Fe2NiN (C2221); r2SCAN meta-GGA; shear modulus 77 GPa; Young's modulus 203 GPa
ErScIr4Si4 (P4mm); DFT (PBE); bulk modulus 186 GPa
TbErCl6 (P-3); r2SCAN meta-GGA (remark: 4f moments left out); net magnetic moment 0.0 μB per atom
Rb2PbBr6 (Fm-3m); DFT (PBE); density 4.15 g/cm³; energy above competing phases 62 meV/atom; cohesive energy 2.50 eV/atom
tetragonal AgI (P4/nmm); r2SCAN+D4; density 6.13 g/cm³; energy above competing phases -84 meV/atom [experiment: AgI (phase not stated): density = 5.67 g/cm³ (298 K)]
Mn2IrPd (P4/mmm); DFT (PBE); net magnetic moment 0.0 μB per atom
NaCu4As2 (R-3m); r2SCAN+rVV10; density 6.38 g/cm³; energy above competing phases 7 meV/atom; cohesive energy 3.58 eV/atom; states at Fermi level 0.28 per eV per atom
Eu2BN2Br (R-3m); r2SCAN meta-GGA; density 5.64 g/cm³; energy above competing phases -41 meV/atom; cohesive energy 5.17 eV/atom